| Formula | Space group | Theory | Result |
|---|---|---|---|
| Li2RhPtCd2In2 | P-4m2 | r2SCAN | resistivity times mean free path along worst axis 11.4 ×10⁻¹⁶ Ω m² |
| V2CoPt3 | Cmmm | r2SCAN | resistivity times mean free path along worst axis 49.4 ×10⁻¹⁶ Ω m² |
| Y2NiRh3 | R-3m | r2SCAN | resistivity times mean free path along worst axis 15.9 ×10⁻¹⁶ Ω m² |
| Ta4Mn3Fe | Pmmm | r2SCAN | resistivity times mean free path along worst axis 20.5 ×10⁻¹⁶ Ω m²; spin polarisation of current -11 % |